Calculated properties

Q: What does r2SCAN with HSE06 band edges give for an Y₂In/6H-SiC(0001̄) Schottky contact (remark: this method failed its lab check)?
A: The n-type barrier height is 2.09 eV and the p-type barrier height is 0.82 eV.

Task: estimate the hybrid DFT (HSE06) result for H as an interstitial at the interface of TiN(001) on In0.5Ga0.5As(001) (1.44×10¹⁴ per cm²) (remark: the Fermi level reaches a band edge; an idealized interface; the same calculation in r2SCAN failed its lab check on Si and Ge).
Answer: n-type SBH 0.09 eV and barrier height for hole injection from the contact 0.54 eV

Task: estimate the r2SCAN+rVV10 result for PbFCl-type BaHBr(001) on top of chalcopyrite AgGaTe₂(110).
Answer: work of separation 0.24 J/m2, minimum distance across the interface d_min 2.76 angstrom and dipole-induced potential shift at the interface -0.20 eV

Task: estimate the r2SCAN with hybrid band edges result for amorphous Si₀.₉Hf₀.₁O₂ on 4H-SiC (remark: a learned potential made the glass; this method failed a lab check: barrier for electrons).
Answer: CBO (insulator relative to the semiconductor) 2.43 eV

Task: estimate the r2SCAN+rVV10 result for a Ga(010) contact to ML Sb₂Te₃.
Answer: work per unit area to rigidly separate the interface 0.663 J/m2, interfacial separation d_int 2.461 angstrom, WF of the contact 4.876 eV and vacuum level (VL) shift due to the added sheet -0.474 eV

Q: What does r2SCAN+rVV10 with HSE06 band edges give for rhombohedral NiS(112̄0) on a trigonal Te(101̄0) substrate (remark: this method failed a lab check: a barrier's change between two metals on one substrate)?
A: The n-type barrier height is 0.46 eV and the p-type barrier height is -0.05 eV.

Q: What does r2SCAN+rVV10 give for orthorhombic Ag₂SeO₄(111) on top of rhombohedral RbHoS₂(0001)?
A: The work of separation is 1.18 J/m2, the minimum distance across the interface d_min is 2.50 angstrom and the dipole-induced potential shift at the interface is 3.86 eV.

Q: What does r2SCAN+rVV10 give for L12 NbRh₃(110) on top of orthorhombic ScAlN₂(110) [wurtzite (10-10)] (remark: this method failed a lab check: work of separation)?
A: The work of separation is 2.76 J/m2.

Q: What does r2SCAN with HSE06 band edges give for a Fe₃Pt/GaN(0001) Schottky contact (remark: this method failed its lab check)?
A: The n-type barrier height is 1.32 eV and the p-type barrier height is 1.83 eV.

Task: estimate the r2SCAN+rVV10 result for orthorhombic Co₂Si(001) on top of monoclinic Hf₂Te(100).
Answer: work of separation 3.07 J/m2, minimum distance across the interface d_min 2.52 angstrom and Φ(film) − Φ(substrate) 0.75 eV

Q: What does r2SCAN with HSE06 band edges give for RuTi on amorphous ZrO2 (remark: a learned potential made the glass; doubtful)?
A: The p-type barrier height is 4.022 eV.

Task: estimate the DFT (r2SCAN) result for a Ni₂Si/Si(110) Schottky contact, with segregated Ga.
Answer: interfacial energy γ 0.98 J/m2

Task: estimate the r2SCAN with HSE06 band edges result for crystalline Ni on amorphous HfO2 (remark: a learned potential made the glass; doubtful).
Answer: p-type barrier height 3.555 eV

Task: estimate the r2SCAN+rVV10 result for cubic NiAl(110) on top of trigonal CaMg₂Sb₂(0001).
Answer: minimum distance across the interface d_min 2.45 angstrom and dipole-induced potential shift at the interface 1.57 eV

Q: What does r2SCAN+rVV10 with HSE06 band edges give for rock-salt ThSe(100) on a perovskite NdScO₃(101) substrate (remark: this method failed a lab check: a barrier's change between two metals on one substrate; 4f levels left out)?
A: The n-type barrier height is 1.26 eV and the p-type barrier height is 4.86 eV.

Q: What does r2SCAN+rVV10 give for hexagonal Zr(101̄0) on top of rhombohedral RbYS₂(101̄1) (remark: this method failed a lab check: work of separation)?
A: The work of separation is 1.28 J/m2.